Calculated properties

CoSbAsO6 [P-31c]
functional: r2SCAN+U shifted to the HSE06 gap
static refractive index n(0): 1.97
ion-clamped dielectric constant: 3.87
index of refraction at 589 nm: 2.01
birefringence Δn at long wavelengths: 0.078
birefringence Δn at 589 nm: 0.078
Abbe no.: 35